Simulation summary

ωB97X-D3(BJ) run on gaseous AlH3(NEtMe2)⁺, doublet, cation of: (ethyldimethylamine)trihydridoaluminium (DMEAA) finished: highest net Hirshfeld spin carried by any one H atom bonded only to the central Al = 0.33, Hirshfeld spin population on the ethyldimethylamine ligand = 0.04